Relaxed structures from a DFT study of these cases:
- MoOCl4 adsorbed on Si(100)-(2×1), with one Cl on each dimer atom
- the reaction MoOCl4 → MoOCl4 (which only trades Cl with the surface, and is left with no bond to it) on Si(100)-(2×1), with one Cl on each dimer atom
- the reaction Cl* + MoOCl4 → MoOCl5* (bound by one of its O in the place of that Cl) on Si(100)-(2×1), with one Cl on each dimer atom

They can include metastable forms and reference structures, such as a clean host or a free molecule. Learned potentials proposed many of the starting structures, and made any amorphous part.

A slab (Cl12H16MoOSi56, net moment 2 μB), relaxed in r2SCAN+rVV10 with the first 32 atoms held:
86
Lattice="10.8715 0 0 0 10.8715 0 0 0 30" pbc="T T F"
H 0.805 0.805 6.004
H 6.24 0.804 6
H 1.913 1.913 6.004
H 7.35 1.914 6
H 3.523 3.523 6.004
H 8.958 3.522 6
H 4.63 4.63 6.004
H 10.068 4.632 6
H 0.804 6.24 6
H 6.241 6.241 6.004
H 1.914 7.35 6
H 7.348 7.348 6.004
H 3.522 8.958 6
H 8.959 8.959 6.004
H 4.632 10.068 6
H 10.066 10.066 6.004
Si 0 0 6.927
Si 5.436 0 6.927
Si 2.718 2.718 6.927
Si 8.154 2.718 6.927
Si 0 5.436 6.927
Si 5.436 5.436 6.927
Si 2.718 8.154 6.927
Si 8.154 8.154 6.927
Si 4.077 1.359 8.286
Si 9.513 1.359 8.286
Si 1.359 4.077 8.286
Si 6.795 4.077 8.286
Si 4.077 6.795 8.286
Si 9.513 6.795 8.286
Si 1.359 9.513 8.286
Si 6.795 9.513 8.286
Si 8.133 0.017 9.639
Si 0 2.722 9.624
Si 5.458 2.687 9.645
Si 8.148 5.433 9.627
Si 2.7 5.463 9.637
Si 0.023 8.138 9.647
Si 5.409 8.174 9.659
Si 2.744 10.852 9.664
Si 4.078 4.079 10.913
Si 9.511 9.52 10.931
Si 1.371 1.372 10.957
Si 9.506 4.072 10.978
Si 6.775 6.788 10.957
Si 6.786 1.333 11.077
Si 1.384 6.811 11.072
Si 4.077 9.508 11.114
Si 2.684 2.812 12.275
Si 5.457 5.356 12.28
Si 8.109 8.201 12.253
Si 0.037 10.84 12.265
Si 8.231 2.681 12.379
Si 10.798 5.462 12.353
Si 5.41 0.026 12.528
Si 2.767 8.101 12.533
Si 9.442 6.881 13.645
Si 9.594 1.281 13.705
Si 3.957 1.521 13.743
Si 1.281 4.106 13.677
Si 6.874 4.071 13.662
Si 4.207 6.614 13.799
Si 1.316 9.541 13.774
Si 6.838 9.461 13.808
Si 2.2 0.519 14.947
Si 0.496 2.242 14.914
Si 7.742 5.882 14.899
Si 10.323 8.633 14.928
Si 8.707 10.375 14.948
Si 5.477 2.791 15.042
Si 6.007 7.58 14.994
Si 2.611 5.419 15.112
Cl 6.124 1.171 16.121
Cl 2.158 7.191 16.087
O 2.478 4.344 16.344
Cl 5.235 4.16 16.571
Cl 8.412 5.273 16.744
Cl 0.017 2.681 16.919
Cl 10.296 8.117 16.925
Cl 2.664 10.866 16.879
Cl 5.611 8.043 16.958
Cl 8.726 10.847 16.961
Mo 2.01 4.293 18.194
Cl 0.173 5.287 19.024
Cl 3.521 5.714 19.105
Cl 2.606 2.455 19.327

A slab (Cl12H16MoOSi56), relaxed in r2SCAN+rVV10 with the first 32 atoms held:
86
Lattice="10.8715 0 0 0 10.8715 0 0 0 30" pbc="T T F"
H 0.805 0.805 6.004
H 6.24 0.804 6
H 1.913 1.913 6.004
H 7.35 1.914 6
H 3.523 3.523 6.004
H 8.958 3.522 6
H 4.63 4.63 6.004
H 10.068 4.632 6
H 0.804 6.24 6
H 6.241 6.241 6.004
H 1.914 7.35 6
H 7.348 7.348 6.004
H 3.522 8.958 6
H 8.959 8.959 6.004
H 4.632 10.068 6
H 10.066 10.066 6.004
Si 0 0 6.927
Si 5.436 0 6.927
Si 2.718 2.718 6.927
Si 8.154 2.718 6.927
Si 0 5.436 6.927
Si 5.436 5.436 6.927
Si 2.718 8.154 6.927
Si 8.154 8.154 6.927
Si 4.077 1.359 8.286
Si 9.513 1.359 8.286
Si 1.359 4.077 8.286
Si 6.795 4.077 8.286
Si 4.077 6.795 8.286
Si 9.513 6.795 8.286
Si 1.359 9.513 8.286
Si 6.795 9.513 8.286
Si 8.144 0.017 9.644
Si 5.482 2.681 9.641
Si 10.84 2.743 9.644
Si 2.698 5.457 9.638
Si 5.43 8.16 9.63
Si 2.703 10.868 9.614
Si 8.175 5.421 9.677
Si 0.011 8.144 9.654
Si 1.354 1.378 10.927
Si 4.112 4.083 10.89
Si 6.825 6.849 10.981
Si 4.017 9.478 10.97
Si 9.539 9.559 10.961
Si 6.818 1.333 11.09
Si 9.495 4.034 11.113
Si 1.335 6.779 11.067
Si 2.736 2.752 12.203
Si 5.481 5.408 12.235
Si 0.037 0.028 12.306
Si 8.181 8.261 12.343
Si 5.327 10.842 12.326
Si 2.729 8.128 12.424
Si 10.846 5.431 12.475
Si 8.188 2.633 12.568
Si 4.006 1.407 13.641
Si 1.457 4.038 13.687
Si 6.749 4.099 13.743
Si 4.109 6.655 13.662
Si 6.545 9.372 13.674
Si 1.361 9.557 13.703
Si 9.431 6.862 13.751
Si 9.701 1.292 13.895
Si 2.298 0.471 14.939
Si 4.917 3.174 14.89
Si 3.247 4.896 14.91
Si 5.837 7.524 14.933
Si 0.682 2.267 14.968
Si 7.633 5.911 14.952
Si 10.594 8.467 14.993
Cl 6.827 10.765 15.243
Si 9.581 10.523 15.644
Cl 0.651 7.604 16.609
O 10.653 0.035 16.821
Cl 5.31 8.065 16.837
Cl 2.979 10.807 16.794
Cl 5.221 2.7 16.864
Cl 0.52 3.042 16.867
Cl 3.023 5.367 16.895
Cl 8.129 5.426 16.89
Cl 8.364 2.009 17.151
Cl 8.538 8.717 17.883
Mo 9.019 0.041 18.058
Cl 10.704 0.234 19.522
Cl 7.34 0.292 19.612

A slab (Cl12H16MoOSi56), relaxed in r2SCAN+rVV10 with the first 32 atoms held:
86
Lattice="10.8715 0 0 0 10.8715 0 0 0 30" pbc="T T F"
H 0.805 0.805 6.004
H 6.24 0.804 6
H 1.913 1.913 6.004
H 7.35 1.914 6
H 3.523 3.523 6.004
H 8.958 3.522 6
H 4.63 4.63 6.004
H 10.068 4.632 6
H 0.804 6.24 6
H 6.241 6.241 6.004
H 7.348 7.348 6.004
H 1.914 7.35 6
H 3.522 8.958 6
H 8.959 8.959 6.004
H 4.632 10.068 6
H 10.066 10.066 6.004
Si 0 0 6.927
Si 5.436 0 6.927
Si 2.718 2.718 6.927
Si 8.154 2.718 6.927
Si 0 5.436 6.927
Si 5.436 5.436 6.927
Si 2.718 8.154 6.927
Si 8.154 8.154 6.927
Si 4.077 1.359 8.286
Si 9.513 1.359 8.286
Si 1.359 4.077 8.286
Si 6.795 4.077 8.286
Si 4.077 6.795 8.286
Si 9.513 6.795 8.286
Si 1.359 9.513 8.286
Si 6.795 9.513 8.286
Si 8.134 0.022 9.644
Si 5.46 2.696 9.642
Si 10.85 2.738 9.644
Si 8.176 5.412 9.642
Si 2.696 5.46 9.642
Si 0.022 8.134 9.644
Si 5.412 8.176 9.642
Si 2.738 10.85 9.644
Si 1.357 1.357 10.926
Si 4.08 4.08 10.915
Si 6.791 6.792 10.916
Si 9.515 9.515 10.926
Si 6.798 1.359 11.079
Si 9.513 4.074 11.079
Si 1.359 6.798 11.079
Si 4.074 9.513 11.079
Si 2.723 2.723 12.233
Si 5.436 5.436 12.243
Si 8.149 8.149 12.233
Si 0 0 12.258
Si 5.436 0 12.472
Si 8.158 2.714 12.481
Si 0 5.436 12.472
Si 2.714 8.158 12.481
Si 9.581 1.291 13.744
Si 4.011 1.431 13.714
Si 1.431 4.011 13.714
Si 6.73 4.142 13.724
Si 4.142 6.73 13.724
Si 9.441 6.861 13.714
Si 6.861 9.441 13.714
Si 1.291 9.581 13.744
Si 2.229 0.509 14.947
Si 0.509 2.229 14.947
Si 4.933 3.223 14.936
Si 3.223 4.932 14.936
Si 7.649 5.94 14.936
Si 5.94 7.649 14.936
Si 10.363 8.642 14.947
Si 8.643 10.362 14.947
Cl 8.006 0.011 16.836
Cl 10.859 2.867 16.836
Cl 0.013 8.003 16.835
Cl 2.867 10.86 16.836
Cl 5.424 2.743 16.876
Cl 2.744 5.423 16.876
Cl 8.129 5.449 16.876
Cl 5.45 8.128 16.877
O 0.001 -0.001 17.999
Mo 0.006 10.864 19.649
Cl 9.26 1.531 20.168
Cl 1.537 1.597 20.207
Cl 1.625 9.322 20.152
Cl 9.35 9.254 20.201
